Computed values

Calculations on B6Sb in R-3m with r²SCAN yield an in-plane electron effective mass m*ab of 0.18 m₀ and an electron effective mass along [001] of 0.39 m₀.
With r²SCAN, we obtain for La2CuScS5 in Pnma, #62 an electron effective mass me* along the b direction of 0.49 m₀, an electron effective mass along [001] of 0.55 m₀ and an effective electron mass in the a direction of 1.1 m₀.
Calculations on ScMg4Pt15 in P4/mmm, #123 with r²SCAN yield a Sc 3d projected DOS at the Fermi level (states/eV per Sc atom) of 0.34 and a Pt 5d projected DOS at the Fermi level (states/eV per Pt atom) of 0.87.
Calculations on K5BaNbP4 in Cc, #9 with r2SCAN+rVV10 yield an electron DOS mass mde of 4.2 m₀, an effective density of states in the conduction band at 300 K of 2.2e+20 cm^-3, a gap to the next-higher conduction band of 0.13 eV, a valence-band hole effective mass of 3.9 m₀, an effective hole mass for density of states calculations of 2.7 m₀ and an effective density of states in the valence band at 300 K of 1.1e+20 cm^-3.
With r²SCAN, we obtain for Pd5Pt2Cu5 in C2/m, #12 a minimum Pd–Cu interatomic distance of 2.62 Å, a minimum Pd–Pd interatomic distance of 2.65 Å and a minimum Pt–Cu interatomic distance of 2.65 Å.
Calculations on Np(PO4)Cl in C2/m, #12 with r²SCAN yield a mh* along b of 6.0 m₀, a hole effective mass at 9° from [101] of 7.9 m₀ and a hole effective mass at 15° from [10−1] of 26 m₀.
With r2SCAN+U, we obtain for CsBaPuBr6 in P-31c a magnetic moment per atom of 0.56 μB/atom.
Calculations on WMo6Cr in P4/mmm with r²SCAN yield a bare Drude plasma energy of 5.39 eV, a lowest plasmon energy of 10.97 eV, a solar absorptance αs (opaque) of 34 %, a T_lum (film thickness 10 nm) of 13 %, a spectral extent of optical hyperbolicity of 0.00 eV and an interband ε2 averaged over 800–2500 nm of 67.
With r²SCAN, we obtain for Fe2Ge3 in Pcca, #54 a B/G of 1.47, a longitudinal acoustic velocity of 5.14 km s⁻¹, a transverse wave speed cT of 3.07 km s⁻¹, a mean sound speed of 3.40 km s⁻¹, a Debye temperature θD of 420 K and a minimum phonon thermal conductivity of 1.1 W/mK.
Calculations on La3Ag4Al4 in Immm with r²SCAN yield a ρλ along the worst axis of 31.0 ×10⁻¹⁶ Ω m².
Calculations on RbCuScBr6 in P1, #1 with r2SCAN+U+rVV10 yield a formation energy per atom of -1.44 eV per atom.
Calculations on Rb4PdSi2O7 in P-1, #2 with HSE06 yield a calculated E_gap of 4.01 eV.
With r2SCAN+U, we obtain for ErMnO3 in Pnma (remark: 4f levels left out; 4f moments left out) a pressure derivative of the band gap of -22.0 meV/GPa, a calculated change in band gap per unit volumetric strain of 3.96 eV, a calculated change in the smallest direct energy gap per unit volumetric strain of 3.91 eV, a slope of ln(magnetic moment) vs. ln(volume) of 0.16 and a B of 180 GPa.
With r²SCAN, we obtain for HfPd6Ag in P4/mmm, #123 a bulk modulus K of 170 GPa.
Calculations on Ca2Ru2BP2 in C2/m, #12 with r²SCAN yield a reflectance trough wavelength of 540 nm and a reflectance at the dip minimum of 37 %.
Calculations on TiCuSn in I4/mmm, #139 with r²SCAN yield a Bader partial charge averaged over Ti sites of 1.24 e, a Bader partial charge averaged over Cu sites of -0.36 e and a Bader partial charge averaged over Sn sites of -0.89 e.
With r²SCAN, we obtain for Ir3PtB3 in R-3, #148 an electronic density of states at the Fermi level N(EF) of 0.26 per eV per atom.
With r²SCAN, we obtain for Sc4CoRh2Zn in R-3m, #166 a ρλ along the worst axis of 33.1 ×10⁻¹⁶ Ω m².
Calculations on Ba7Al4Sn9 in Fmm2, #42 with r²SCAN yield a ρλ along the worst axis of 127 ×10⁻¹⁶ Ω m².
Calculations on Ru4AlSi3 in I4/mmm, #139 with r²SCAN yield a shear modulus μ of 126 GPa, a Young modulus of 326 GPa, a Poisson coefficient of 0.30, a crystallographic density Dx of 8.59 g/cm3, a B of 269 GPa and a universal anisotropy index A^U of 0.56.
Calculations on PuWC2 in Pnma, #62 with r²SCAN yield a minimum W–C interatomic distance of 2.10 Å and a minimum Pu–C interatomic distance of 2.41 Å.
Calculations on Sr3NF3 in Pm-3m with HSE06 yield a calculated E_gap of 2.26 eV.
Calculations on Ba5Ag2N in Fmmm, #69 with r2SCAN+rVV10 yield a Drude plasma frequency of 2.23 eV, an rms Fermi velocity ⟨v_F²⟩^(1/2) of 3.25 ×10⁵ m/s, a ρλ of 34.2 ×10⁻¹⁶ Ω m², a lowest Drude plasma frequency of 1.73 eV, a Drude plasma energy (maximum over directions) of 2.86 eV and a resistivity–mean free path product along the best axis of 21.6 ×10⁻¹⁶ Ω m².
Calculations on Rb2Pt(IO3)6 in R-3, #148 with r²SCAN yield an electron DOS mass mde of 21 m₀, an effective density of states in the conduction band at 300 K of 2.5e+21 cm^-3, a gap to the next-higher conduction band of 0.00 eV, a valence-band hole effective mass of 7.1 m₀, an effective hole mass for density of states calculations of 14 m₀ and an effective density of states in the valence band at 300 K of 1.3e+21 cm^-3.